Computed values

When Rh5Zr [No. 65] is calculated with LAK, the density of states within about 0.2 eV of the Fermi energy is 1.031 states/eV per atom.
When Cr2FeGaN [No. 123] (under biaxial strain of +2.4% in the (001) plane) is calculated with GGA-PBEsol, the density of states within about 0.2 eV of the Fermi energy is 0.876 states/eV per atom, the spin polarization near E_F is -1.91 %, the highest spin moment of any atom is 1.377 μB, the magnetocrystalline anisotropy energy (positive for an easy axis) is -0.008 meV/atom, the magnetocrystalline anisotropy constant K (K > 0 for an easy axis) is -0.119 MJ/m³ and the orbital magnetic moment μ_L of the most magnetic species is 0.061 μB.